Simulation summary

InCp adsorbed on α-cristobalite SiO2(101) with 4.9 single silanols per nm², coverage 0.61 per nm², intact by r2SCAN+rVV10 => slab deformation energy 0.15 eV, adsorbate preparation energy 0.01 eV, interaction energy of adsorbate and substrate frozen in their adsorbed geometries -0.80 eV, E<sub>ads</sub>,nl (nonlocal dispersion part of the adsorption energy) -0.28 eV